Crystal, System, Method, Remark, Result
rock-salt TiN(001) / C11b MoSi2(110) junction, "bottom-up sequence, lattice matching 12:6 (surface cells), largest strain 2%, in-plane rotation of close-packed rows 3° per successive crystal", r²SCAN, an idealized interface, "areal net Bader charge density of the lower TiN slab 1.3 e/nm²; Bader net charge per unit area, upper MoSi₂ -1.3 e/nm²"
junction of (001)-oriented rock-salt TiN with (111)-oriented face-centered cubic copper, "bottom-up sequence, lattice matching 3:5 (surface cells), largest strain 1.7%, in-plane rotation of close-packed rows 14° per successive crystal", r²SCAN, an idealized interface, areal net Bader charge density of the lower TiN slab 1.0 e/nm²; areal Bader charge density of the top Cu -1.0 e/nm²
rock-salt TiN(001) / bcc Mo(110) junction, "bottom-up sequence, lattice matching 5:7 (surface cells), largest strain 2.6%, in-plane rotation of close-packed rows 9° per successive crystal", r²SCAN, an idealized interface, areal net Bader charge density of the lower TiN slab -1.1 e/nm²; areal Bader charge density of the top Mo 1.1 e/nm²